ωB97X-D3(BJ) predicts that the saddle point for the gas-phase In(C2H5)F2 + Zn(C2H5)2 → In(C2H5)2F + Zn(C2H5)F ligand-exchange reaction (via the spin-singlet route) has a r_Zn–F (forming bond) of 2.41 Å and a Mayer bond order between the bond-forming Zn and F atoms of 0.12.